Simulation summary

Crystal  Symmetry  Case  Method  Remark  Surface energy [J/m²]
MnIrTe  #216  (110)-oriented surface  DFT (r2SCAN)  -  0.92
barium chromate  #88  (001)-oriented surface, ISPIN = 1  DFT (r2SCAN)  -  0.40
LaI$_2$Cl  #11  (20$\bar{1}$)-oriented surface  r2SCAN+rVV10  -  0.22
LiGdSi$_2$N$_4$  #29  (101)-oriented surface  DFT (r2SCAN)  may be polar  1.78
ReSiB  #107  (001)-oriented surface  DFT (r2SCAN)  -  2.86
WTc$_3$  #194  (20$\bar{2}$1)-oriented surface  DFT (r2SCAN)  -  2.78
Cr$_4$ZrN$_5$  #87  (112)-oriented surface  DFT (PBEsol)  -  1.66
ReIrSi$_2$  #4  (100)-oriented surface  DFT (r2SCAN)  -  1.89
Mg6Cd6Sn12BiP23  P1  (100) surface  DFT (r2SCAN)  -  0.76
Na22Sb7S31  P2  (011) surface  DFT (r2SCAN)  -  0.28
Cs$_2$CaSiO$_4$  #82  (213)-oriented surface  DFT (r2SCAN)  perhaps lowered by a distortion  0.67
ThMn$_2$B$_2$C  #139  (112)-oriented surface  DFT (r2SCAN)  -  1.61